r²SCAN (VASP, relaxed) run on a-Ni0.50Si0.50/Si interface model 2 with Sn_Si in plane 4 (site 1, 4 Si in the first shell) finished: segregation energy from the bulk = 0.173 eV, shift of the electron barrier = -0.0303 eV, volume added by the dopant = 7.84 Å³
r²SCAN (our DFT code, unrelaxed) run on C for Si in the film (site 1, with 6 Ti and 2 Si as neighbours) at a contact of amorphous Ti0.50Si0.50 on Si, sample 11 finished: segregation energy from the bulk = -0.114 eV, shift of the electron barrier = 0.00384 eV
PET-MAD (a learned potential, unrelaxed) run on a-Ti0.50Si0.50/Si interface model 14 with B_Si in plane 4 (site 1, 4 Si in the first shell) finished: segregation energy from the bulk = -0.104 eV
HSE06 with spin–orbit coupling run on a-Co0.50Si0.50/Si interface model 4 with Sb_Si in plane 2 (site 1, 4 Si in the first shell) finished: segregation energy from the bulk = -0.733 eV, shift of the electron barrier = -0.191 eV
HSE06 with spin–orbit coupling run on Si0.5Ge0.5/amorphous Ti0.50(Si,Ge)0.50 interface (sample 12) with As in place of Si at site 1 of layer 1 (neighboring atoms: 2 Ge and 2 Si) finished: segregation energy from the bulk = -1.23 eV, shift of the electron barrier = -0.344 eV
r²SCAN (VASP, relaxed) run on B for Si in plane 3 (site 4, with 1 Ni and 4 Si as neighbours) at a contact of amorphous Ni0.50Si0.50 on Si, sample 1 finished: segregation energy from the bulk = -0.162 eV, shift of the electron barrier = 0.340 eV, volume added by the dopant = -10.7 Å³
r²SCAN (VASP, relaxed) run on a-Pt0.50Si0.50/Si interface model 2 with Sb_Si in plane 2 (site 4, 4 Si in the first shell) finished: segregation energy from the bulk = -0.991 eV, shift of the electron barrier = -0.348 eV, volume added by the dopant = 10.0 Å³
r²SCAN (our DFT code, unrelaxed) run on C for Ge in plane 2 (site 5, with 3 Ge and 1 Si as neighbours) at a contact of amorphous Ti0.50(Si,Ge)0.50 on Si0.5Ge0.5, wide sample 9 finished: segregation energy from the bulk = 0.239 eV, shift of the electron barrier = 0.0164 eV
r²SCAN (VASP, relaxed) run on phosphorus replacing silicon at site 1 (surrounded by 1 Ti and 4 Si) in atomic plane 2 of sample 11 of an amorphous Ti0.50Si0.50 contact on silicon finished: segregation energy from the bulk = -0.334 eV, shift of the electron barrier = -0.110 eV, volume added by the dopant = -0.282 Å³
HSE06 with spin–orbit coupling run on Si0.5Ge0.5/amorphous Ti0.33(Si,Ge)0.67 interface (sample 4) with B in place of Si at site 1 of layer 5 (neighboring atoms: 1 Ge and 3 Si) finished: segregation energy from the bulk = -0.519 eV, shift of the electron barrier = 1.01 eV
HSE06 with spin–orbit coupling run on carbon replacing silicon at site 3 (surrounded by 2 Y and 3 Si) in atomic plane 1 of sample 2 of an amorphous Y0.33Si0.67 contact on silicon finished: segregation energy from the bulk = -0.238 eV, shift of the electron barrier = -0.206 eV
r²SCAN (VASP, relaxed, k points: 3) run on aluminum replacing silicon at site 2 (surrounded by 2 Ti and 2 Si) in atomic plane 1 of sample 10 of an amorphous Ti0.50Si0.50 contact on silicon finished: segregation energy from the bulk = -1.16 eV, shift of the electron barrier = 0.176 eV, volume added by the dopant = 2.08 Å³
PET-MAD (a learned potential, unrelaxed) run on a-Ti0.50Si0.50/Si interface model 14 with In_Si in plane 3 (site 4, 4 Si in the first shell) finished: segregation energy from the bulk = -0.455 eV
PET-MAD (a learned potential, unrelaxed) run on Sb for Si in the film (site 2, with 5 Ti and 2 Si as neighbours) at a contact of amorphous Ti0.50Si0.50 on Si, sample 4 finished: segregation energy from the bulk = -0.959 eV
PET-MAD (a learned potential, unrelaxed) run on sulfur incorporated in the film on the Si site surrounded by 6 Ti and 2 Si atoms (site 15) in wide sample 8 of silicon contacted with amorphous Ti0.50Si0.50 finished: segregation energy from the bulk = -0.808 eV
HSE06 with spin–orbit coupling run on Ga in a void of the film (site 1, with 4 Ge as neighbours) at a contact of amorphous Ti0.50Ge0.50 on Ge, sample 4 finished: segregation energy from the bulk = 0.206 eV, shift of the electron barrier = -0.184 eV